| compound | space group | theory | Fe orbital magnetic moment (spin quantization axis along c) [μB] | Fe orbital moment for magnetization along the a axis [μB] |
|---|---|---|---|---|
| Y₃FeAl₃Sn₂ | #189 | r2SCAN + SOC | 0.069 | 0.041 |